When NbAsO4 (P21) is calculated with r2SCAN, the energy above the convex hull is 40 meV per atom, the E_coh is 5.62 eV atom⁻¹ and the crystallographic density D_x is 3.87 g cm⁻³.